Calculated properties

Q: What does DFT-PBEsol give for InAlPAs [Pmm2] (-1.5% biaxial strain in the (001) plane)?
A: The volume is 23.7 Å³/atom.